Task: estimate the r²SCAN result for Cr3Ge (Pm-3n) (-2% biaxial strain in the (001) plane).
Answer: lowest optical phonon at the zone centre (negative if imaginary) 158.4 cm⁻¹

Q: What does HSE06 give for trigonal Ru3SnTi2 (P-3m1, no. 164)?
A: The formation energy is -0.91 eV/atom.

Task: estimate the vdW-DF-cx result for trigonal SZr2 (P-3m1, no. 164).
Answer: density of states within about 0.2 eV of the Fermi level 0.456 states/eV per atom and mean Fermi velocity 3.447 10⁵ m/s

Q: What does LDA (VWN) give for tetragonal AuCuNNi2 (P4/mmm, no. 123)?
A: The density of states within about 0.2 eV of the Fermi level is 0.532 states/eV per atom.

Q: What does HSE06 give for monoclinic BrClH4O2Sr (Cm, no. 8) (remark: doubtful: it relaxed to a cell whose proportions differ from the given one's by over 8%)?
A: The hole mass (harmonic mean over directions) is 2.700 m_e and the energy of mixing from SrH4O2Br2 and SrH4O2Cl2 in the C2/m structure is 1.500 meV/atom.

Q: What does WC give for monoclinic AlKSSe (C2, no. 5)?
A: The electron effective mass is 0.33 m_e.

Task: estimate the PBEsol result for Ba3Lu4O9 (R32).
Answer: bulk modulus 117 GPa

Q: What does r²SCAN+rVV10 give for hexagonal AlAuNb (P-6m2, no. 187) (constrained to the HfAuAl lattice)?
A: The density of states within about 0.2 eV of the Fermi level is 0.547 states/eV per atom, the mean Fermi velocity is 2.769 10⁵ m/s, the Drude plasma energy (mean over directions) is 2.642 eV, the Drude plasma energy (in the basal plane) is 2.465 eV, the Drude plasma energy (along c) is 2.964 eV and the resistivity times mean free path, ρλ (mean over directions) is 21.51 10⁻¹⁶ Ω m².

Task: estimate the HSEsol result for MgMn2P2 (P-3m1) (remark: doubtful).
Answer: bulk modulus 70 GPa

Task: estimate the MVS result for HgV2O6 (C2/m) (remark: doubtful).
Answer: electron effective mass 4.86 m_e

Task: estimate the r²SCAN result for orthorhombic N3PZn2 (Cmc21, no. 36) (-1% axial strain in the [100] direction).
Answer: energy relative to the unstrained cell 0.942 meV/atom and uniaxial stress, positive in tension -2.885 GPa

Task: estimate the HSE06 result for GeVAsO6 (P312).
Answer: lowest optical phonon at the zone centre (negative if imaginary) -208.1 cm⁻¹

Q: What does r²SCAN give for RuRh2 (P-3m1)?
A: The resistivity times mean free path, ρλ (in the basal plane) is 3.595 10⁻¹⁶ Ω m² and the resistivity times mean free path, ρλ (along c) is 6.028 10⁻¹⁶ Ω m².

Q: What does r²SCAN give for hexagonal MoN4Ti2V (P-6m2, no. 187)?
A: The resistivity from phonons at 300 K (in the basal plane) is 37.91 μΩ cm, the resistivity from phonons at 300 K (along c) is 540.7 μΩ cm, the electron-phonon coupling constant λ is 0.544 and the electrons' mean free path at 300 K is 2.499 nm.

Q: What does PET-OMat-S (machine-learned potential) give for monoclinic BaBiSe3 (C2/m, no. 12)?
A: The lowest optical phonon at the zone centre (negative if imaginary) is 28.97 cm⁻¹.

Task: estimate the HSE06 result for In3GaP2Sb2 (Cm).
Answer: computed band gap 0.33 eV

Q: What does PET-MAD-S 1.6 (machine-learned potential) give for tetragonal GeHfP (P4/nmm, no. 129)?
A: The bulk modulus is 115 GPa.

Q: What does r²SCAN give for rhombohedral O6PdY2Zn (R-3, no. 148) (remark: without LO-TO splitting)?
A: The highest zone-center phonon is 643 cm-1.

Task: estimate the TASK result for Cs2PbClBr5 (I4mm) (remark: doubtful).
Answer: hole mass (harmonic mean over directions) 1.602 m_e

Q: What does PET-OMat-S (machine-learned potential) give for tetragonal AcBrSe (P4/nmm, no. 129)?
A: The volume is 34.7 Å³/atom.

Task: estimate the PET-OMat-S (machine-learned potential) result for tetragonal LaLu2Zn (P4mm, no. 99).
Answer: elastic constant C44 31.13 GPa, Poisson's ratio (Hill average) 0.277, longitudinal speed of sound in a polycrystal 3.005 km/s, transverse speed of sound in a polycrystal 1.669 km/s and elastic Debye temperature 182.4 K

Q: What does HSE06 give for orthorhombic Ag2GaGeSr (Imm2, no. 44)?
A: The computed band gap is 0.00 eV.

Q: What does WC give for ZrTi2InC (P4/mmm)?
A: The volume is 16.3 Å³/atom.

Q: What does PET-MAD-S 1.6+D3(BJ) (machine-learned potential) give for cubic Ag3Se4V (P-43m, no. 215)?
A: The lowest optical phonon at the zone centre (negative if imaginary) is 37.52 cm⁻¹, the mean lattice thermal conductivity at 300 K is 0.713 W/(m K) and the mean lattice thermal conductivity at 300 K with a single isotope of each element is 0.714 W/(m K).